LAK on r2SCAN geometries gives substitutionally Ga-doped MgZnO2 (Pmc21, 6.25% of Mg sites, 1.3×10²¹ cm⁻³) (ordered alloy, neutral dopants in a periodic supercell, undoped r2SCAN lattice parameters, without SOC) (remark: not checked against measurements) a no. of mobile electrons per dopant atom of 1. TASK on r2SCAN geometries gives InGaZnO4 (R3m) with V on 11.1% of the Zn sites (1.4×10²¹ cm⁻³) (crystal with Ga and Zn in separate layers, periodic array of neutral dopants, at the undoped r2SCAN lattice, no spin-orbit coupling) (remark: not checked against measurements; one dopant per cell can't show mixed charge states) a no. of mobile electrons per dopant atom of 1. HSE06 on r2SCAN geometries predicts that cubic BN (F-43m) doped with O on 6.25% of the N sites (5.3×10²¹ cm⁻³) (periodic charge-neutral doping, pristine r2SCAN lattice constants, SOC not included) (remark: not checked against measurements) has a no. of mobile electrons per dopant atom of 1 and a theoretical energy gap of the pure host crystal of 5.787 eV. TASK on r2SCAN geometries gives cubic ZnS (F-43m) with Cl on 1.56% of the S sites (4.0×10²⁰ cm⁻³) (periodic array of neutral dopants, at the undoped r2SCAN lattice, no spin-orbit coupling) (remark: not checked against measurements) a no. of mobile electrons per dopant atom of 1.